Calculated properties

formula; space group; system; method; remark; result
kesterite-type CZGeS; -; Cr dopant on a Ge site, on 1 of 4 sublattice sites; vdW-DF2; doubtful: it includes the strain energy of another functional's geometry; energy of substitution -0.90 eV
BaLa2O4; Fd-3m; Sr dopant on a Ba site, on 1 of 4 sublattice sites; r2SCAN; -; "lattice parameter a 10.45 angstrom; avg. dopant–NN distance (4 neighbors) 2.493 angstrom; per-atom volume change ΔV/V_0 -1.237 %"
GaIn2Se2Te; -; neutral In vacancy (site 1 of 4) in a sheet, supercell size: 36 atoms; r2SCAN; -; "calculated widest band gap in the vicinity of the Fermi level 1.429 eV; calculated energy gap between occupied and unoccupied states 0.000 eV"
2H-NbSe2; P63/mmc; Sc substituting for Nb, 12.5% Sc; rVV10; doubtful: the cells may differ in a second way, such as a distortion that only some of them made, so their differences needn't come from the stated change; average DOS within approximately ±0.4 eV of the Fermi level 0.629 states/eV per atom
Cr2STe5Ti; Cm; -; PBEsol+DMFT; -; calculated E_gap 0.00 eV
zinc molybdenum oxide (ZnMoO4); C2/m; F dopant on an O site (site 3 of 5), on 1 of 16 sublattice sites; r2SCAN; -; energy of substitution 0.33 eV
Co2HfIr2TiZn2; P-4m2; Mg dopant on a Ti site, on 1 of 4 sublattice sites; r2SCAN; -; "lattice parameter a 4.271 angstrom; cell parameter along the c axis 6.058 angstrom; avg. dopant–NN distance (8 neighbors) 2.613 angstrom; per-atom volume change ΔV/V_0 0.188 %"
stannite Cu2HgSe4Sn; -; Si dopant on a Cu site, on 1 of 8 sublattice sites; PBEsol; -; energy of substitution 1.73 eV